We ran r²SCAN+rVV10//rev-vdW-DF2 on HCOO adsorbed on Mo(110) with a precoverage of 1.7 (CH3)3CN nm⁻² (lateral cell area: 1.75 nm²) (remark: the same calculation in rev-vdW-DF2 missed its lab check on clean surfaces; the clean surface's cell may differ in width) and found that its adsorption energy relative to that on the clean surface (positive = destabilized) is -0.14 eV. When a Hf atom (bonded to 6 O at 2.00 to 2.25 Å; 2.3 Å from the defect's centre; 4.0 Å into the monoclinic HfO2 from the interface) at an O vacancy (charge +2; 5.9 Å into the monoclinic HfO2 from the interface) in a stack of amorphous SiO2 with a monoclinic HfO2(001) overlayer is calculated with r²SCAN ΔSCF on HSE06 geometries (remark: atoms' shifts narrowly missed their lab check; one small model of the interface; the frozen core made Hf's shifts 21% too large in test molecules), the Hf 4f core-level shift (CLS) referenced to the same atom in the defect-free cell is 0.53 eV. We ran r²SCAN-D4/SMD//B3LYP-D4 on acidic Ge–N hydrolysis of GeF3-NHGe(OH)3 (oxidized Ge nitride surface cluster) with H3O⁺(aq) (3 added explicit waters, c(etchant) = 1 mol/L, along the associative path) (remark: this method missed its lab check; probably too high, as the hydronium must stay beside the bond) and found that its G(INT4, adduct) − G(separated reactants) at 25 °C is -54.9 kJ mol⁻¹, its relative Gibbs energy of transition state 5 (Ge–N scission, 25 °C, separated reactants = 0) is 1.8 kJ mol⁻¹ and its relative Gibbs energy of the post-reaction complex (25 °C, separated reactants as zero) is -52.4 kJ mol⁻¹. We ran PBEsol ΔSCF on r²SCAN+rVV10 geometries on a C atom (in C4H11O2Si; bonded to 3 H and O) of the adsorbed product of the step O-Si(nPr)(OMe)2* + H2O → O-Si(nPr)(OH)(OMe)* + MeOH (earlier: Si(nPr)(OMe)3 binds at O-H and loses OMe as MeOH) on a-SiO2 (4.1 OH/nm²) (coverage = 0.69/nm2) (remark: not checked against measurements; one small patch, and a learned potential made the glass; the surface is metastable, as it has a lower form; the product may have lower forms) and found that its core-level C 1s binding-energy shift (relative to C bonded to 3 H and O in gaseous Si(nPr)(OMe)3, a mean over 3 such atoms) is -0.14 eV. When the reaction AsH3(g) + CH3* → AsH2* + CH4(g) (exchange with a surface group; the molecule's H atom bonds to the surface group's C atom, and the rest of the molecule stays on the surface) at a surface Al atom on otherwise adsorbate-free AlAs(110) surface (H on an adjacent As, 1.36 nm² surface cell) is calculated with transition-state theory on HSE06-D3(BJ)//r²SCAN+rVV10 (remark: not checked against measurements), the base-10 logarithm of the per-site rate (s⁻¹, per free site) of barrier crossing from the gas at 1 Torr and 400 °C is 2.5, the base-10 logarithm of the per-site rate (s⁻¹, per free site) of barrier crossing from the gas at 1 Torr and 550 °C is 2.3, the base-10 logarithm of the per-site rate (s⁻¹, per free site) of barrier crossing from the gas at 1 Torr and 700 °C is 2.3, the log10 k (s⁻¹) for barrier crossing from the adsorbed state, 400 °C is 5.0, the log10 k (s⁻¹) for barrier crossing from the adsorbed state, 550 °C is 6.2 and the log10 k (s⁻¹) for barrier crossing from the adsorbed state, 700 °C is 7.0. We ran r²SCAN on the complex formed by a substitutional magnesium impurity at the gallium site and a vacancy on the nitrogen sublattice in hexagonal GaN (spin-polarized, total moment 1 μB at charge state +1 and 0 μB at charge state 0) (remark: one charge is never the lowest (negative U); this method missed its lab check) and found that its (+1/0) defect level above the top of the valence band is 0.25 eV and its (+1/0) defect level below the bottom of the conduction band is 2.12 eV. We ran PBEsol (partly with r²SCAN force constants) + T-matrix and Boltzmann transport on a substitutional yttrium impurity at the silicon site in 3C-SiC in F-43m (q = +1, S = 2/2, without phonon–carrier scattering, n_def = 1×10²⁰ cm⁻³) (remark: the same calculation in r2SCAN missed its lab check on dopants that give free carriers; the defect's scattering is probably a little low; leaves out scattering by the defect's spin or reorientation; may not be converged in the phonon mesh; from a small supercell, whose images affect the defect strongly) and found that its κL at 200 K is 192 W m⁻¹ K⁻¹, its κL at 400 K is 130 W m⁻¹ K⁻¹ and its κL at 600 K is 98.2 W m⁻¹ K⁻¹. When an ordered monolayer of the sulfonic acid C8H18O3S (R-SO3H → RSO3* + ½ H2, R = octyl) on bare Pt(111) (3.75 molecules per nm², 1 per cell) is calculated with r²SCAN+rVV10 on rev-vdW-DF2 geometries (remark: this kind of calculation missed its lab check; such changes were mostly too negative), the work function shift relative to the uncoated surface is -0.18 eV.